Computed values

At the optB88-vdW level, Zr3S4Te2 (#156) ((0001) biaxial strain, ε∥ = -3%, ε⊥ = 0) shows an average DOS within approximately ±0.2 eV of the Fermi level of 0.277 states/eV per atom.

At the WC level, B2 ScPd shows an average DOS within approximately ±0.2 eV of the Fermi level of 0.679 states/eV per atom and an average Fermi velocity of 6.246 10⁵ m/s.

At the OFR2 level, MgLaSn (P63/mmc) shows an average DOS within approximately ±0.2 eV of the Fermi level of 0.610 states/eV per atom.

According to OFR2, BaCu2Ni (R3m) has an average DOS within approximately ±0.2 eV of the Fermi level of 0.559 states/eV per atom and an average Fermi velocity of 4.778 10⁵ m/s.

According to HSE12, Nb2Pd (#140) (same cell size and shape as Nb2Ni) has an average DOS within approximately ±0.2 eV of the Fermi level of 0.770 states/eV per atom.

At the DFT-PBEsol level, SrZn2GaSn (#44) shows an average DOS within approximately ±0.2 eV of the Fermi level of 0.238 states/eV per atom, a shear modulus (VRH average) of 33.47 GPa, a modulus of elasticity (Hill average) of 83.68 GPa, a polycrystalline Poisson's ratio ν (Hill average) of 0.250, a polycrystalline longitudinal elastic wave velocity vl of 3.990 km/s and a speed of sound (shear waves, polycrystal) of 2.304 km/s.

At the DFT (LDA) level, WVS2Se2 (#156) shows an average DOS within approximately ±0.2 eV of the Fermi level of 0.473 states/eV per atom, a spin polarization near the Fermi level of -15.95 % and a largest on-site spin moment of 0.393 μ_B.

At the DFT-PBEsol level, FeGa (P6/mmm) shows an average DOS within approximately ±0.2 eV of the Fermi level of 0.516 states/eV per atom, a spin polarization near the Fermi level of -10.71 %, a shear modulus (VRH average) of 71.22 GPa, a modulus of elasticity (Hill average) of 182.9 GPa, a C11 of 265.4 GPa and a C12 of 123.1 GPa.